Computed values

1. Ge(100)-(2×1), with one Br on each dimer atom, etch step (*Ge)2(*GeBr)GeBr + HCl(g) → (*Ge)2GeBrCl + *GeHBr (HCl breaking the Ge-Ge dimer bond), 1.28 nm² cell: rev-vdW-DF2//r2SCAN+rVV10 (remark: r2SCAN+rVV10 missed its lab check on barriers) activation barrier (from the adsorbed state) 1.71 eV, transition-state energy (relative to the separated reactants) 1.53 eV, reverse barrier 1.00 eV
2. WC(0001)-W termination, bare, etch step CHF3(g) → CHF2 (on 3 W) + F (on 3 W) (CHF3 breaking its C-F bond), 0.88 nm² cell: rev-vdW-DF2//r2SCAN+rVV10 (remark: not checked against measurements) activation barrier (from the adsorbed state) 1.15 eV, transition-state energy (relative to the separated reactants) 0.99 eV, reverse barrier 2.67 eV, overall barrier (largest rise from any state to a later one) 1.15 eV
3. adsorbate-free InP(111)A in its (2×2) phase, reaction H2O(g) → OH* + H* (dissociative adsorption; OH goes to the In atom and H to the P atom) at two bonded surface atoms (bare In and bare P), 1.80 nm² cell: HSE06-D3(BJ)//r2SCAN+rVV10 (remark: r2SCAN+rVV10 missed its lab check on barriers) activation barrier (from the adsorbed state) 1.21 eV, transition-state energy (relative to the separated reactants) 0.72 eV, reverse barrier 0.96 eV
4. (0001) surface of β-Si3N4 covered with 6.0 Cl/nm² and 6.0 NH/nm², etch step Cl2(g) → Cl (near the surface, with no covalent bond to it) + Cl (on the site's own Si), with the surface's Si-Cl parted, which frees Cl, where Cl isn't free, but shares its unpaired electron with Cl, 2.6 Å away (the first reaction of Cl2 near the Si-N back bond (to *N) of (*N)2(*NH)SiCl), 1.50 nm² cell: HSE06-D3(BJ)//r2SCAN+rVV10 (remark: r2SCAN+rVV10 missed its lab check on barriers; a spin crossing wasn't calculated; another bond may react more easily; its electronic state is in doubt) activation barrier (from the adsorbed state) 3.43 eV, transition-state energy (relative to the separated reactants) 3.20 eV, reverse barrier 1.13 eV, overall barrier (largest rise from any state to a later one) 3.43 eV
5. α-cristobalite SiO2(101) surface with a single-silanol density of 4.9 nm⁻², reaction O-V(NMe2)3* + H2O + H2O → O-V(NMe2)2(OH)* + HNMe2 + H2O (co-reactant's ligand exchange; following O-H* + V(NMe2)4 → O-V(NMe2)3* + HNMe2; the grafted V is bonded to one O of the surface), 1.63 nm² cell: HSE06-D3(BJ)//r2SCAN+rVV10 (remark: r2SCAN+rVV10 missed its lab check on barriers; the reference surface isn't in its lowest form; the reference surface relaxed to a lower form) activation barrier (from the adsorbed state) 0.48 eV, transition-state energy (relative to the separated reactants) -0.06 eV, reverse barrier (from the adsorbed products) 0.91 eV, overall barrier (largest rise from any state to a later one, desorption included) 0.94 eV
6. Cl-terminated Si(100)-(2×1), one Cl per dimer atom, etch step (*Si)2(*SiCl)SiCl + Cl(g) → (*Si)2SiCl2 + *SiCl• (Cl• breaking the Si-Si dimer bond; biaxially strained by -2%), 1.14 nm² cell: RPBE//r2SCAN+rVV10 (remark: r2SCAN+rVV10 missed its lab check on barriers; a barrierless path may exist; its electronic state is in doubt; semilocal DFT tends to lower or remove radicals' barriers; the saddle may be that of another motion) activation barrier (from the adsorbed state) 0.28 eV, overall barrier (largest rise from any state to a later one) 0.28 eV
7. hydroxylated HfO2(-111) of the monoclinic phase, with 2.3 terminal and 2.3 bridging OH groups per nm², reaction O-GaMe2* + H2O → O-GaMe(OH)* + CH4 (co-reactant's ligand exchange; following O-H* + GaMe3 → O-GaMe2* + CH4; the grafted Ga is bonded to one O and one OH of the surface), 1.31 nm² cell: RPBE//r2SCAN+rVV10 (remark: r2SCAN+rVV10 missed its lab check on barriers; a higher saddle may lie on the way; the barrier may be largely the molecule's release from another site) activation barrier (from the adsorbed state) 1.19 eV, transition-state energy (relative to the separated reactants) 0.45 eV, reverse barrier (from the adsorbed products) 1.80 eV
8. Ru(0001) with 1.0×10¹⁴ cm⁻² Cl adsorbed on the terrace, etch step *RuO2 + *Cl → RuO2Cl(g) (the Ru is an adatom, and takes Cl from the terrace), 1.01 nm² cell: rev-vdW-DF2//r2SCAN+rVV10 (remark: not checked against measurements; a structure isn't fully relaxed; its electronic state is in doubt) activation barrier 1.10 eV
9. LaCl3(10-10) facet, ligand transfer Cl* + HCOOH → HCOO* + HCl, which hands HCOO to a top La atom (originally bonded to 8 Cl), 1.96 nm² cell: RPBE//r2SCAN+rVV10 (remark: r2SCAN+rVV10 missed its lab check on barriers) activation barrier (from the adsorbed state) 1.23 eV, transition-state energy (relative to the separated reactants) 0.75 eV, reverse barrier (from the adsorbed products) 0.88 eV
10. TiN(111), with a full layer of NH in the places of the next N, reaction N-TiCl3* + NH3 + NH3 → N-TiCl2(NH2)* + NH3·HCl (co-reactant's ligand exchange; following N-H* + TiCl4 → N-TiCl3* + HCl; the grafted Ti is bonded to one N and two NH of the surface), 0.93 nm² cell: r2SCAN+rVV10 (remark: this method missed its lab check on barriers; a higher saddle may lie on the way; the saddle covers only a later part of the step; the saddle covers only part of the step; the saddle may be that of another motion) activation barrier (from the adsorbed state) 0.76 eV, transition-state energy (relative to the separated reactants) -0.56 eV, reverse barrier (from an intermediate) 0.70 eV
11. Nb(110) with 0.8×10¹⁴ cm⁻² Br adsorbed on the terrace, etch step *NbBr2 + *Br → NbBr3(g) (the Nb is an adatom, and takes Br from the terrace), 1.23 nm² cell: rev-vdW-DF2//r2SCAN+rVV10 (remark: not checked against measurements; a higher saddle may lie on the way) activation barrier 0.41 eV, reverse barrier (from the adsorbed products) 0.03 eV
12. hydrogenated amorphous silicon carbonitride (SiCN:H) with 21% H (modelled as Si46N32C26H28), reaction Si-N + HCl → Si-Cl + H-N of one molecule with one Si-N bond, at the bond with the lowest transition state found: r2SCAN on r2SCAN+rVV10 geometries (remark: barely checked against measurements; the glass is a bond-switching model; this glass's gap and easiest reactions may be those of defects; probably about 0.2 eV too low, to judge by coupled cluster on molecules; the molecule may have easier ways to react; the attacked bond doesn't fully break) activation barrier (from the molecule's lowest state beside the bond) 0.19 eV